VMnAl2 in F-43m, -2% uniaxial strain along [110] by HISS => mean atomic volume 12.5 Å3/atom